PBE predicts that PdAuSn2 (P-3m1) (-0.75% uniaxial strain along [0001]) has a mean ε_trans of 0.261 %.
r²SCAN gives Cd₄Se₃Te (P3m1) (+3% uniaxial strain along [0001]) a mean ε_trans of -0.902 %.
PBE predicts that alpha-Si₃N₄ (-1.6% uniaxial strain along [11-20]) has a mean ε_trans of 0.390 %.
PBEsol gives Li₂NbBiO₆ (lithium niobium bismuth oxide) (R3̄) (+1.5% uniaxial strain along [0001]) a mean ε_trans of -0.475 %.